[ωB97M-V//ωB97X-D3(BJ)] gaseous CdBr⁺, cation of: cadmium monobromide: lowest-energy spin multiplicity = 1
[ωB97M-V//ωB97X-D3(BJ)] gaseous NiI2, name: nickel diiodide: lowest-energy spin multiplicity = 3